According to HSE06, In2AlAs3 (I-4m2, no. 119) has a calculated electronic band gap of 1.1 eV.

According to HSE06, Dy2CdTe4 (Fd-3m, no. 227) (remark: 4f levels left out) has a calculated electronic band gap of 0.6 eV.

According to HSE06, NbSiO4 (Amm2, no. 38) has a calculated electronic band gap of 1.6 eV.

According to r²SCAN, Zr4SnC2 (Cmcm, no. 63) has a calculated electronic band gap of 0.0 eV.

According to HSE06, KCdAs (P63/mmc, no. 194) has a calculated electronic band gap of 0.5 eV.

According to HSE06, BaC2O2N2 (R-3c, no. 167) has a calculated electronic band gap of 6.0 eV.

According to G0W0 with spin-orbit coupling, BaMg2Si2O7 (C2/c) has a calculated electronic band gap of 8.0 eV.

At the HSE06 level, LaAlTeO6 (P-31c) shows a calculated electronic band gap of 5.6 eV.

According to an optimally tuned hybrid with spin-orbit coupling, Rb2AgNbS4 (Fddd, no. 70) has a calculated electronic band gap of 4.0 eV.

According to B3LYP, Ag16Al8B8OS31 (P1, no. 1) has a calculated electronic band gap of 3.3 eV.

At the HSE06 level, LaAgTiO4 (P4/nmm, no. 129) shows a calculated electronic band gap of 3.1 eV.

According to r²SCANh, Sr15BeIn16O40 (P1, no. 1) has a calculated electronic band gap of 2.0 eV.